DFT results

Formula, Symmetry, Method, Volume [Å³ per atom]
tetragonal RuNi₂Al₃ intermetallic, No. 123, DFT (PBEsol), 12